Computed values

monoclinic MgZn2O3 [C2] was studied in MACE-MPA-0 (machine-learned potential), where its E_f equals -1.97 eV per atom.
Within DFT-PBE, tetragonal TaVO5 [I4mm] (remark: doubtful: it includes the strain energy of another functional's geometry) is found to have an E_f of -2.41 eV per atom.
hexagonal Sc2CrN2O2 [P-6m2] was studied in DFT-PBEsol, where its E_f equals -1.97 eV per atom.
Within DFT (r2SCAN), GeBiInTe4 [P2] (remark: doubtful: it includes the strain energy of another functional's geometry) is found to have an E_f of -0.16 eV per atom.
Within DFT-PBEsol, orthorhombic Hf2ZrSnO8 [Pmm2] (remark: doubtful: it includes the strain energy of another functional's geometry) is found to have an E_f of -3.04 eV per atom.
Within DFT-PBE, orthorhombic Sc2AlN3 [Immm] is found to have an E_f of -1.58 eV per atom.
Experimentally, AlPO4 (P3121) has a formation enthalpy of -1734 kJ/mol, or -2.995 eV/atom (hexagonal, 298.15 K). berlinite aluminum phosphate was studied in DFT-PBEsol (remark: doubtful: it includes the strain energy of another functional's geometry), where its E_f equals -2.72 eV per atom.
monoclinic CuGaSeTe [Cc] was studied in DFT-PBEsol, where its E_f equals -0.34 eV per atom.
Within rSCAN, tetragonal BaHf2W2S6 [P4/mmm] (remark: doubtful: it includes the strain energy of another functional's geometry) is found to have an E_f of -1.20 eV per atom.
When NiSi (Pnma) is measured, the formation enthalpy is -20.5 kcal/mol (298 K). Within LAK, cubic NiSi (nickel monosilicide) [F-43m] (remark: doubtful: it includes the strain energy of another functional's geometry) is found to have an E_f of 0.46 eV per atom.
rhombohedral ordered Hg0.5Zn0.5S0.5Se0.5 [R3m] was studied in DFT-PBEsol, where its E_f equals -0.43 eV per atom.
wurtzite germanium carbide was studied in DFT-PBEsol (remark: doubtful: it includes the strain energy of another functional's geometry), where its E_f equals 0.41 eV per atom.
Within SCAN, hexagonal WReS4 [P-6m2] (remark: doubtful: it includes the strain energy of another functional's geometry) is found to have an E_f of -0.57 eV per atom.
TiSi2O6 [C2] was studied in RPBE, where its E_f equals -2.72 eV per atom.
Within DFT (LDA), orthorhombic Ti2HfCN2 [Imm2] (remark: doubtful: it includes the strain energy of another functional's geometry) is found to have an E_f of -1.74 eV per atom.
hexagonal WReS2Se2 [P-6m2] was studied in DFT (LDA), where its E_f equals -0.51 eV per atom.